DFT results

1. Cl-covered Si(110) surface, band of the Si-Cl stretch of Cl bonded to Si (one mode per cell) at the reacting site before the step SiCl2(g) + Cl* → SiCl3* (at a surface Si atom), cell area 1.3 nm²: rev-vdW-DF2 harmonic vibrational frequency 535 cm^-1